Simulation summary

- the reaction CuI* + Al* → AlI* + Cu* on Cu(111): harmonic transition-state theory on optB88-vdW//rev-vdW-DF2 (remark: the same calculation in rev-vdW-DF2 missed its lab check on barriers; the saddle is only one stage's, and another may be higher; a lower minimum lies just before the saddle; DFT didn't follow the whole path) log10 of the forward rate constant in s⁻¹ at 200 °C, per site at unit coverages 13.0, log10 of the forward rate constant in s⁻¹ at 300 °C, per site at unit coverages 13.1, log10 of the forward rate constant in s⁻¹ at 400 °C, per site at unit coverages 13.1
- monoclinic hafnium oxide, In_{Hf}–Nb_{Hf} complex, most stable geometry for each charge state: r²SCAN (remark: the supercell may bias an open shell's anisotropy; not checked against measurements) lowest diagonal component of the elastic dipole tensor in its principal axes, for charge state -1 and a Fermi level at the valence band edge (positive if it swells the crystal) 0.7 eV, intermediate principal value of the force dipole tensor (elastic dipole, positive for dilation of the crystal) in the -1 charge state, EF at the valence band top 3.2 eV, maximum eigenvalue of the elastic dipole tensor Pij for q = -1 and EF = E_VBM (positive = expansive) 6.0 eV